Simulation summary

r2SCAN+rVV10 gives a free-standing (010) slab of polar orthorhombic (Pca21) ZrO$_2$ with 6 cation layers (polar axis c, 2×1 cell, bare, 2 Y for Zr and 1 O vacancy per 54 Å² cell, dopants in the middle layers) (remark: not checked against measurements; the doped film is only metastable; includes a rearrangement of a face) a doping reaction energy (reactant: bixbyite Y$_2$O$_3$, by-product: monoclinic ZrO$_2$) of -0.190 eV per Y and a size of the change in the vacuum-level discontinuity caused by doping of 0.13 eV.
LDA on r2SCAN+rVV10 geometries gives a free-standing (010) slab of polar orthorhombic (Pca21) Hf$_{0.5}$Zr$_{0.5}$O$_2$ with 6 cation layers (polar axis c, Hf and Zr in alternate planes, 2×1 cell, bare, doped with 2 Y for Hf and 1 O vacancy per 53 Å² cell, dopants in the outermost cation layer) (remark: not checked against measurements) a doping reaction energy (reactant: bixbyite Y$_2$O$_3$, by-product: monoclinic HfO$_2$) of -0.269 eV per Y and a change in vacuum-level offset upon doping (face nearer the dopants minus far face) of -1.53 eV.
r2SCAN on r2SCAN+rVV10 geometries predicts that a freestanding anatase-phase (I41/amd) TiO$_2$ nanosheet with (101) faces and 6 cation layers (2×1 cell, bare, 1 Y_Ti + 1 H_i per 39 Å² cell, dopants in the outermost cation layer) (remark: not checked against measurements) has a solution energy (taking up bixbyite Y2O3 and H2O and giving off rutile TiO2) of -0.063 eV per Y and a change in vacuum-level offset upon doping (face nearer the dopants minus far face) of -1.49 eV.
LDA on r2SCAN+rVV10 geometries gives free-standing GeO$_2$ in the rutile structure (P42/mnm, (110) slab, thickness = 6 cation layers) (2×1 cell, bare, 2 Y on Ge sites and 1 O vacancy per 36 Å² cell, dopants in the middle layers) (remark: not checked against measurements) a solution energy (taking up bixbyite Y2O3 and giving off rutile GeO2) of 1.479 eV per Y and a size of the change in the vacuum-level discontinuity caused by doping of 0.41 eV.